Crystal; Case; Theory; Carbon-13 contact hyperfine coupling [MHz]; Anisotropic ¹³C HFC A_aniso (A∥ = A_iso + 2A_aniso) [MHz]; Voronoi spin population of the atom [electrons]
4H-SiC; C self-interstitial adjacent to Ti on the Si site, 4H polytype, charge -1, spin 1/2, on the quasi-cubic site of Si, about Cs symmetry, nucleus: C with 4 Si at 1.83 to 1.90 Å, 2.61 Å from the atom with the most spin, mean of 2 alike; DD-PBE0 on HSE06 geometries; 22.7; 2.28; 0.024